Calculated properties

r2SCAN+rVV10 run on monoclinic KH4ClF4 (P2) finished: energy of formation = -1.80 eV/atom
r2SCAN+rVV10 run on tetragonal Hg2(CN)Cl (P4mm) finished: energy of formation = 0.15 eV/atom
r2SCAN+rVV10 run on cubic sodium thioarsenite (P2_13) finished: energy of formation = -1.02 eV/atom
r²SCAN run on monoclinic FePS (P2_1/c) finished: energy of formation = -0.40 eV/atom